compound, space group, method, result
Co6Fe3Al2In intermetallic, "Immm, no. 71", r2SCAN meta-GGA, In–neighbour distance averaged over the 8 closest atoms 2.553 Å
yttrium indium gallium oxide (Y4InGaO), "Pm, no. 6", r2SCAN meta-GGA, In–neighbour distance averaged over the 8 closest atoms 3.221 Å; Ga–neighbour distance averaged over the 8 closest atoms 3.202 Å
Br8InO2TlW2, "P-1, no. 2", r2SCAN+rVV10, In–neighbour distance averaged over the 8 closest atoms 3.272 Å